With GGA-PBE, we obtain for ordered Al1.5Ga0.5O3 (R32) (R32 ordering, 46% unlike pairs) an energy difference ΔE with respect to the R3 ordered configuration of 1.870 meV atom⁻¹.
Calculations on In3ScO6 (R-3) with TPSS (remark: doubtful: it includes the strain energy of another functional's geometry) yield an energy difference ΔE with respect to the R3 ordered configuration of -6.466 meV atom⁻¹.